DFT results

SnInAsSe [#156] was studied in r²SCAN+rVV10, where its mass density equals 5.43 g cm⁻³, its energy above the convex hull of competing phases equals 87 meV/atom and its crystal binding energy relative to isolated atoms equals 3.30 eV/atom.